Within r2SCAN on r2SCAN+rVV10 geometries, the adsorbed product of the step SiCl4 → SiCl3* + Cl* on clean (1̄11) face of HfO₂ in the monoclinic phase (coverage = 0.76/nm2) (remark: the product may have lower forms) is found to have a ΔE_vac (adsorbate-covered minus adsorbate-free surface) of 0.19 eV.